1. InAl3N4 (space group P21), C_N (site 1 of 4), 1-in-16 replacement: r²SCAN substitution energy 4.61 eV